First-principles data

Formula & Case & Functional & Remark & Ea,overall (largest rise from any state to a later one, incl. desorption) [eV] \\
\hline
Si(111), with one H on each top Si atom & etch step (*Si)SiH2(OH) → *Si(OH) + SiH2(g) (SiH2 leaving), 1.15 nm² cell & ωB97M-V//r2SCAN+rVV10 with a CCSD(T) cluster correction & r2SCAN+rVV10 missed its lab check on barriers; a structure isn't fully relaxed; the products lie above the transition state; the saddle covers only part of the step & 2.87 \\
α-cristobalite SiO2(101) with 4.9 Q3 silanols per nm² & etch step (*O)3Si(OH) + H2O(g) + H2O(g) → (*O)2Si(OH)2 + *OH + H2O(g) (H2O breaking the Si-O back bond, with a second H2O as the proton's relay), lateral cell area of 1.63 nm² & ωB97M-V//r2SCAN+rVV10 & r2SCAN+rVV10 missed its lab check on barriers; a better way to the gas may need less; a higher saddle may lie on the way & 1.79 \\